{"compound": "CaRuPb2O6", "space_group": "P21/c", "method": "r2SCAN", "D(E) averaged from about 0.4 eV below to about 0.4 eV above E_F [states/eV per atom]": 0.213, "spin polarization around the Fermi energy [%]": 66.35, "maximum atom-resolved spin moment [μ_B]": 1.568}
{"compound": "D022 NbPd3", "space_group": "I4/mmm", "system": "W substituting for Nb, 1 in 9", "method": "HSE06", "D(E) averaged from about 0.4 eV below to about 0.4 eV above E_F [states/eV per atom]": 0.368}
{"compound": "V₂PdCu intermetallic", "space_group": "No. 123", "system": "Ag substitutional on Cu (Ag_Cu), 1 in 8", "method": "r2SCAN", "D(E) averaged from about 0.4 eV below to about 0.4 eV above E_F [states/eV per atom]": 0.960}
{"compound": "Pd₆Au₅Al intermetallic", "space_group": "No. 71", "method": "HSE06", "D(E) averaged from about 0.4 eV below to about 0.4 eV above E_F [states/eV per atom]": 0.229}
{"compound": "La3Ag2Al7", "space_group": "R-3m", "system": "Pb substituting for Ag, 1 in 8", "method": "HSEsol", "D(E) averaged from about 0.4 eV below to about 0.4 eV above E_F [states/eV per atom]": 0.293}
{"compound": "ScZr3Zn8", "space_group": "P3m1", "system": "Ta substituting for Zr (next to 12 Zn and 4 Zr), 1 in 9", "method": "TM", "D(E) averaged from about 0.4 eV below to about 0.4 eV above E_F [states/eV per atom]": 0.905}
{"compound": "iron palladium boride (Fe₇PdB₄)", "space_group": "No. 71", "system": "close pair", "method": "PBEsol", "D(E) averaged from about 0.4 eV below to about 0.4 eV above E_F [states/eV per atom]": 0.793, "spin polarization around the Fermi energy [%]": -20.73, "total spin magnetic moment of the cell [μ_B]": 25.47, "maximum atom-resolved spin moment [μ_B]": 2.085, "E_int of the pair (< 0 for attraction) [eV]": 0.014}
{"compound": "Fe₇Ga intermetallic", "space_group": "No. 139", "method": "r²SCAN+rVV10", "D(E) averaged from about 0.4 eV below to about 0.4 eV above E_F [states/eV per atom]": 0.558, "spin polarization around the Fermi energy [%]": -41.26, "maximum atom-resolved spin moment [μ_B]": 2.708}